{"formula": "ordered Mg0.75Cd0.25Te", "sg": "P-43m", "xc": "r2SCAN+rVV10", "average surface energy γ_avg of the Wulff particle [J/m²]": 0.45, "flatness of the Wulff polyhedron": 1, "elongation of the equilibrium crystal habit": 1, "equilibrium crystal shape (ECS) sphericity Ψ": 0.916, "formation energy of a 5-nanometer particle [eV/atom]": -0.775}